monoclinic CrMn2Se6 in C2/m, 300 K by r2SCAN+rVV10 => frequency below which heat is carried in 100 nm grains (50%) 65 cm-1, frequency below which heat is carried in 100 nm grains (90%) 112 cm-1
monoclinic B6CaO10 in P21/c, 600 K by r²SCAN => frequency below which heat is carried in 100 nm grains (50%) 81 cm-1, frequency below which heat is carried in 100 nm grains (90%) 696 cm-1
rhombohedral FeLa2O6Zn in R-3, 300 K by r2SCAN+U => frequency below which heat is carried in 100 nm grains (50%) 198 cm-1, frequency below which heat is carried in 100 nm grains (90%) 457 cm-1
trigonal Ba3CaO9Ru2 in P-3m1, 300 K by r²SCAN => frequency below which heat is carried in 100 nm grains (50%) 79 cm-1, frequency below which heat is carried in 100 nm grains (90%) 285 cm-1